Computed values

CaRh2Ge2 (I4/mmm) by isotropic Eliashberg theory in PBEsol -> isotropic Migdal–Eliashberg critical temperature 0.0 K
rock-salt gallium monotelluride by isotropic Eliashberg theory in PBEsol -> isotropic Migdal–Eliashberg critical temperature 1.9 K
hexagonal niobium diboride by isotropic Eliashberg theory in PBEsol -> isotropic Migdal–Eliashberg critical temperature 8.6 K; vs experimental value: superconducting temperature = 0.62 K (conflicting reports)
HfTaNb4 (P4/mmm) by isotropic Eliashberg theory in PBEsol -> isotropic Migdal–Eliashberg critical temperature 17.9 K
YPt5P (P4/mmm) by isotropic Eliashberg theory in PBEsol -> isotropic Migdal–Eliashberg critical temperature 0.0 K
BaOs2P2 (I4/mmm) by isotropic Eliashberg theory in r²SCAN -> isotropic Migdal–Eliashberg critical temperature 0.0 K
Mg4Hg3Pb (Im-3m) by isotropic Eliashberg theory in PBEsol -> isotropic Migdal–Eliashberg critical temperature 1.3 K
Ti2NbGa (Cmcm) by isotropic Eliashberg theory in PBEsol -> isotropic Migdal–Eliashberg critical temperature 1.0 K
Ta4RuP (P4/mcc) by isotropic Eliashberg theory in PBEsol -> isotropic Migdal–Eliashberg critical temperature 14.9 K
PtCuAl2 (Fm-3m) by isotropic Eliashberg theory in r²SCAN -> isotropic Migdal–Eliashberg critical temperature 0.2 K
YPdSi3 (I4mm) by isotropic Eliashberg theory in r²SCAN -> isotropic Migdal–Eliashberg critical temperature 7.0 K
LaMgAg (P-62m) by isotropic Eliashberg theory in PBEsol -> isotropic Migdal–Eliashberg critical temperature 1.6 K
Nb2PtSe6 (C2/m) by isotropic Eliashberg theory in r²SCAN -> isotropic Migdal–Eliashberg critical temperature 1.6 K
SrSn2 (R-3m) by isotropic Eliashberg theory in PBEsol -> isotropic Migdal–Eliashberg critical temperature 0.0 K
Ca2RhH6 (Fm-3m) by isotropic Eliashberg theory in r²SCAN -> isotropic Migdal–Eliashberg critical temperature 0.0 K
YMg2 (Fd-3m) by isotropic Eliashberg theory in PBEsol -> isotropic Migdal–Eliashberg critical temperature 0.8 K